Calculated properties

| Compound | Symmetry | Case | Method | Remark | Result |
|---|---|---|---|---|---|
| YCoGe2 (yttrium cobalt germanide) | #63 | (131) surface plane, outermost layer Co, subsurface Ge | r2SCAN meta-GGA | - | surface energy 1.2 J/m² |
| CeSe2S | #11 | - | r²SCAN+rVV10 | - | layer thickness between outermost nuclei 6.20 Å; layer spacing in the crystal 9.28 Å; shortest contact between layers 3.95 Å |
| YOF | #14 | O self-interstitial, at the allowed chemical potentials that minimize its formation energy | r²SCAN with HSE06 band edges | - | formation energy with Fermi level at valence band top (charge +2) 0.84 eV; formation energy with Fermi level at valence band top (charge +1) 1.38 eV; formation energy with Fermi level at valence band top (charge 0) 2.23 eV; formation energy with Fermi level at valence band top (charge -1) 4.61 eV; formation energy with Fermi level at valence band top (charge -2) 6.72 eV |
| LiMg2RuH7 (lithium magnesium ruthenium hydride) | #194 | (0001) surface plane, outermost layer 3 H, subsurface Mg, from the bulk band edges | HSE06 hybrid DFT | - | electron affinity 1.7 eV |
| AlTaO4 | C2/m | Al on Ta's site | r²SCAN with HSE06 band edges | - | zero phonon line (electron capture at charge -1) 3.08 eV; relaxation energy (electron capture at charge -1) 1.35 eV; mean phonon energy (electron capture at charge -1) 67 meV; lower bound on the Huang Rhys factor (electron capture at charge -1) 20.2; classical barrier to nonradiative capture (electron capture at charge -1) 0.56 eV; emission peak if radiative (electron capture at charge -1) 1.73 eV |
| defect chalcopyrite HgAl2Se4 | - | Se self-interstitial | r²SCAN with HSE06 band edges | - | unpaired electrons (charge +2) 0.00; unpaired electrons (charge +1) 1; unpaired electrons (charge 0) 0.00 |
| HfZrO4 | Pc | W on Hf's site next to a vacancy of Hf, an ordered alloy | HSE06 hybrid DFT | W_Hf–v_Hf can rearrange into a lower defect; v_Hf can rearrange into a lower defect; a level of W_Hf–v_Hf may be missing | binding energy (positive if they attract) (W_Hf(+2) + v_Hf(-4) → W_Hf–v_Hf(-2)) 1.69 eV; binding energy (positive if they attract) (W_Hf(+1) + v_Hf(-4) → W_Hf–v_Hf(-3)) 0.87 eV |
| Cu2CdSnTeS3 | I-42m | random alloy | r²SCAN+rVV10 | - | mean nearest neighbour distances (Cu–Te) 2.57 Å; mean nearest neighbour distances (Cu–S) 2.31 Å; mean nearest neighbour distances (Cd–Te) 2.78 Å; mean nearest neighbour distances (Cd–S) 2.55 Å; mean nearest neighbour distances (Sn–Te) 2.73 Å; mean nearest neighbour distances (Sn–S) 2.46 Å |